With r²SCAN, we obtain for zinc replacing nickel at a Σ5 (310)[001] symmetrical tilt boundary in CsCl-structured NiAl (3.86 solute atoms per nm²) (remark: the solute changed the boundary's structure) a nearest-neighbor Zn-Ni distance (shortest) of 2.35 Å, a nearest-neighbor Zn-Al distance (shortest) of 2.68 Å, a minimum Zn-Zn distance of 2.86 Å and a segregation-induced normal expansion of the grain boundary, relative to the undecorated boundary of 0.15 Å.